{"compound": "alpha-Al2O3", "space_group": "R-3c", "system": "Y on Al's site next to Y on Al's site, charge +2, spin 1, about C1 symmetry, nucleus: O with 3 Al at 1.87 to 2.02 Å, with the most spin", "method": "PBEsol on HSE06 geometries", "isotropic ¹⁷O hyperfine coupling a [MHz]": -11.1, "axial ¹⁷O hyperfine coupling b (A∥ = a + 2b) [MHz]": -38.1, "quadrupole coupling eQVzz/h of ¹⁷O [MHz]": -7.29, "net spin on the atom (in its Voronoi cell) [electrons]": 0.482}
{"compound": "m-HfO₂", "system": "technetium dopant on a hafnium site, charge -2, spin 1/2, about C1 symmetry, nucleus: O with 2 Hf at 2.00 to 2.03 Å and 1 Tc at 2.07 Å, 2.07 Å from the atom with the most spin", "method": "PBEsol on HSE06 geometries", "isotropic ¹⁷O hyperfine coupling a [MHz]": 0.58, "axial ¹⁷O hyperfine coupling b (A∥ = a + 2b) [MHz]": -4.96, "quadrupole coupling eQVzz/h of ¹⁷O [MHz]": -2.26, "net spin on the atom (in its Voronoi cell) [electrons]": 0.037}
{"compound": "rutile GeO₂", "space_group": "P4₂/mnm", "system": "oxygen divacancy, charge +1, spin 1/2, about C2h symmetry, nucleus: O with 3 Ge at 1.87 to 1.88 Å, 4.36 Å from the atom with the most spin, mean of 4 alike", "method": "PBEsol on HSE06 geometries", "isotropic ¹⁷O hyperfine coupling a [MHz]": -6.37, "axial ¹⁷O hyperfine coupling b (A∥ = a + 2b) [MHz]": -0.88, "quadrupole coupling eQVzz/h of ¹⁷O [MHz]": 7.71, "net spin on the atom (in its Voronoi cell) [electrons]": 0.005}
{"compound": "zincite (ZnO)", "system": "palladium dopant on a zinc site, charge 0, spin 1, about Cs symmetry, nucleus: O with 4 Zn at 1.98 to 2.00 Å, 3.06 Å from the atom with the most spin", "method": "HSE06", "isotropic ¹⁷O hyperfine coupling a [MHz]": -5.30, "axial ¹⁷O hyperfine coupling b (A∥ = a + 2b) [MHz]": -1.32, "quadrupole coupling eQVzz/h of ¹⁷O [MHz]": 0.23, "field-gradient asymmetry η": 0.20, "net spin on the atom (in its Voronoi cell) [electrons]": 0.017, "net s spin on the atom (in its PAW sphere) [electrons]": 0.001}
{"compound": "monoclinic ZrO₂", "system": "germanium dopant on a zirconium site adjacent to a hafnium dopant on a zirconium site, charge -1, spin 1/2, about C1 symmetry, nucleus: O with 3 Zr at 2.10 to 2.21 Å, 2.46 Å from the atom with the most spin", "method": "PBEsol on HSE06 geometries", "remark": "this charge is never the stable one", "isotropic ¹⁷O hyperfine coupling a [MHz]": -27.9, "axial ¹⁷O hyperfine coupling b (A∥ = a + 2b) [MHz]": -7.43, "quadrupole coupling eQVzz/h of ¹⁷O [MHz]": -0.95, "net spin on the atom (in its Voronoi cell) [electrons]": 0.060}
{"compound": "rock-salt MgO", "system": "hafnium dopant on a magnesium site, charge +1, spin 1/2, about D4h symmetry, nucleus: O with 1 Hf at 2.08 Å and 5 Mg at 2.14 to 2.17 Å, 2.08 Å from the atom with the most spin, mean of 2 alike", "method": "r2SCAN on HSE06 geometries", "remark": "in a test radical the isotropic part was over 25% off the all-electron value", "isotropic ¹⁷O hyperfine coupling a [MHz]": 0.97, "axial ¹⁷O hyperfine coupling b (A∥ = a + 2b) [MHz]": -0.71}
{"compound": "bixbyite In₂O₃", "space_group": "Ia3̄", "system": "selenium dopant on an oxygen site, charge +1, spin 1/2, about C1 symmetry, nucleus: O with 4 In at 2.13 to 2.27 Å, 3.19 Å from the atom with the most spin", "method": "DD-PBE0 on HSE06 geometries", "remark": "this charge is never the stable one", "isotropic ¹⁷O hyperfine coupling a [MHz]": -23.4, "axial ¹⁷O hyperfine coupling b (A∥ = a + 2b) [MHz]": -8.90, "quadrupole coupling eQVzz/h of ¹⁷O [MHz]": -2.14, "net spin on the atom (in its Voronoi cell) [electrons]": 0.055}
{"compound": "cubic Y₂O₃", "system": "germanium dopant on an yttrium site adjacent to interstitial oxygen, charge +2, spin 1/2, on the Y site with 6 O at a mean 2.28 Å, about C1 symmetry, nucleus: O with 3 Y at 2.26 to 2.35 Å and 1 O at 2.58 Å, with the most spin", "method": "DD-PBE0 on HSE06 geometries", "isotropic ¹⁷O hyperfine coupling a [MHz]": -43.3, "axial ¹⁷O hyperfine coupling b (A∥ = a + 2b) [MHz]": -125, "quadrupole coupling eQVzz/h of ¹⁷O [MHz]": -14.9, "net spin on the atom (in its Voronoi cell) [electrons]": 0.847}
{"compound": "ordered Hf₀.₅Zr₀.₅O₂", "space_group": "Pc", "system": "antimony dopant on a hafnium site, polar orthorhombic phase, Hf and Zr in alternate (001) planes, charge 0, spin 1/2, about C1 symmetry, nucleus: O with 1 Sb at 2.04 Å, 1 Hf at 2.13 Å and 1 Zr at 2.17 Å, 2.04 Å from the atom with the most spin", "method": "DD-PBE0 on HSE06 geometries", "remark": "this charge is never the stable one", "isotropic ¹⁷O hyperfine coupling a [MHz]": -84.6, "axial ¹⁷O hyperfine coupling b (A∥ = a + 2b) [MHz]": -21.4, "quadrupole coupling eQVzz/h of ¹⁷O [MHz]": -4.45, "net spin on the atom (in its Voronoi cell) [electrons]": 0.128}
{"compound": "HfSiO4", "space_group": "I41/amd", "system": "Al on Si's site next to interstitial H, charge +1, spin 1/2, about C1 symmetry, nucleus: O with 1 Si at 1.64 Å and 2 Hf at 2.17 to 2.31 Å, 2.77 Å from the atom with the most spin", "method": "HSE06", "isotropic ¹⁷O hyperfine coupling a [MHz]": -4.34, "axial ¹⁷O hyperfine coupling b (A∥ = a + 2b) [MHz]": -4.39, "quadrupole coupling eQVzz/h of ¹⁷O [MHz]": -2.38, "field-gradient asymmetry η": 0.37, "net spin on the atom (in its Voronoi cell) [electrons]": 0.023, "net s spin on the atom (in its PAW sphere) [electrons]": 0.001}
{"compound": "tetragonal TiSrO₃", "space_group": "I4/mcm", "system": "fluorine dopant on an oxygen site adjacent to a magnesium dopant on a titanium site, charge 0, spin 1/2, on the O site with 4 Sr and 2 Ti at a mean 2.49 Å, about C1 symmetry, nucleus: O with 1 Ti at 1.84 Å, 1 Mg at 2.01 Å and 4 Sr at 2.72 to 2.85 Å, 2.78 Å from the atom with the most spin", "method": "r2SCAN on HSE06 geometries", "remark": "this charge is never the stable one; some of the distortion may be the host's own; in a test radical the isotropic part was over 25% off the all-electron value", "isotropic ¹⁷O hyperfine coupling a [MHz]": -11.9, "axial ¹⁷O hyperfine coupling b (A∥ = a + 2b) [MHz]": -10.7}
{"compound": "rutile TiO2", "space_group": "P42/mnm", "system": "Os on Ti's site, charge +2, spin 1, about C2h symmetry, nucleus: O with 1 Os at 1.87 Å and 2 Ti at 2.09 to 2.10 Å, 1.87 Å from the atom with the most spin, mean of 2 alike", "method": "HSE06", "isotropic ¹⁷O hyperfine coupling a [MHz]": -1.28, "axial ¹⁷O hyperfine coupling b (A∥ = a + 2b) [MHz]": -8.20, "quadrupole coupling eQVzz/h of ¹⁷O [MHz]": -1.69, "field-gradient asymmetry η": 0.60, "net spin on the atom (in its Voronoi cell) [electrons]": 0.076, "net s spin on the atom (in its PAW sphere) [electrons]": 0.001}